First-principles data

## BaMgPbSb (P-3m1, trigonal)
optB86b-vdW results
magnetic moment per atom: 0.0 μ_B/atom

## Cu3Al4Si4 (Ibam, orthorhombic)
r²SCAN results
magnetic moment per atom: 0.0 μ_B/atom